DFT results

[TASK] MoTlOCl₄ (space group C2, #5), +1% [001] uniaxial strain: max. atomic spin moment ms = 0.954 μB
[HSE06 hybrid DFT] V₂Mo₂SeTe₇ (space group P3m1, #156), same cell size and shape as W₂Mo₂SeTe₇: max. atomic spin moment ms = 1.414 μB